Computed values

Formula; System; Method; Result
solid Ga2(C7H10NO)2(Me)4 (C7H10NO has SMILES [O-]N=C1CC2CCC1C2); molecular crystal, space group C2/c, 2 formula units per primitive cell; rev-vdW-DF2; "⟨Ga–O⟩ 1.946 Å; ⟨Ga–N⟩ 2.050 Å; ⟨Ga–C⟩ 1.980 Å; shortest intermolecular H···H distance 2.08 Å; shortest intermolecular oxygen–hydrogen contact distance 2.44 Å; shortest intermolecular carbon–hydrogen contact distance 2.84 Å"
solid Ga2(mmp)2(Me)4; molecular crystal, space group P21/c, 2 formula units per primitive cell, hypothetical packing copied from the In analogue; rev-vdW-DF2; "⟨Ga–O⟩ 2.003 Å; ⟨Ga–C⟩ 1.977 Å; shortest intermolecular carbon–hydrogen contact distance 2.76 Å; shortest intermolecular H···H distance 2.26 Å; shortest intermolecular oxygen–hydrogen contact distance 2.65 Å; shortest intermolecular gallium–carbon contact distance 4.28 Å"